Computed values

When zinc-blende magnesium selenide is calculated with the relaxation of a second structure type (r2SCAN), the E$_{g}$(rock salt) − E$_{g}$(starting phase) at the DFT level is -0.86 eV and the relative volume change on going to the rocksalt phase is -22.1 %.